Simulation summary

compound  theory  remark  result
tetragonal ZrO$_2$(100)/cubic YNiBi(110) stack  r²SCAN+rVV10  -  work per unit area to separate the interface into two free surfaces 1.87 J m-2; d$_{min}$ (film–substrate) 2.05 Å; dipole-induced potential shift at the interface -1.36 eV
vertical HfS$_2$/MgAl$_2$S$_4$ heterostructure of monolayers  r²SCAN+rVV10 with HSE06 band edges  this method failed a lab check: barrier for holes  hole barrier from the bottom layer into the top layer 0.939 eV
cubic RbF(100) on a cubic SrTiO$_3$(100) substrate  r²SCAN+rVV10 with HSE06 band edges  -  hole barrier from the film into the substrate -2.53 eV; electron barrier from the substrate into the film 1.88 eV
Fm-3m KCl(100) on Fm-3m SnF3(100)  r²SCAN+rVV10 with HSE06 band edges  -  hole barrier from the film into the substrate -0.0333 eV; electron barrier from the substrate into the film 2.59 eV
hexagonal NbN(10$\bar{1}$0)/trigonal CaMg$_2$As$_2$(10$\bar{1}$1) stack, lattice match 2  r²SCAN+rVV10  this method failed a lab check: work of separation  work per unit area to separate the interface into two free surfaces 0.836 J m-2
fcc Pd(100)/defect chalcopyrite ZnIn$_2$Te$_4$(100) stack  r²SCAN+rVV10  -  d$_{min}$ (film–substrate) 2.45 Å; dipole-induced potential shift at the interface -0.561 eV
I4/m Ti4O5(001) on P4/nmm LaCuOS(001)  r²SCAN+rVV10  -  d$_{min}$ (film–substrate) 2.09 Å; dipole-induced potential shift at the interface -1.23 eV
hexagonal ZnO(10$\bar{1}$0) on an orthorhombic BaCO$_3$(001) substrate, lattice match 4  r²SCAN+rVV10 with HSE06 band edges  -  hole barrier from the film into the substrate 0.571 eV; electron barrier from the substrate into the film -3.17 eV
hexagonal NbSi$_2$(0001)/orthorhombic BaSiO$_3$(001) stack  r²SCAN+rVV10  this method failed a lab check: work of separation  work per unit area to separate the interface into two free surfaces 0.808 J m-2
amorphous SiO$_2$/HfO$_2$ with a mixed-oxide dipole layer (50% Nd, 50% W)  DFT (r2SCAN)  a learned potential made the glass  V$_t$ shift -0.322 V; Δt (thickness added to the stack) 3.54 Å; (E − E$_{crystalline}$ oxide) per cation -0.326 eV
P63/mmc GaSe(0001) on I41/amd ScVO4(101)  r²SCAN+rVV10  -  work per unit area to separate the interface into two free surfaces 0.362 J m-2; d$_{min}$ (film–substrate) 2.97 Å; dipole-induced potential shift at the interface -0.163 eV
vertical arsenene/Sb$_2$Te$_3$ heterostructure of monolayers  HSE06 with r²SCAN's spin-orbit shift  -  computed band gap of the bottom layer 0.718 eV; computed band gap of the top layer 2.12 eV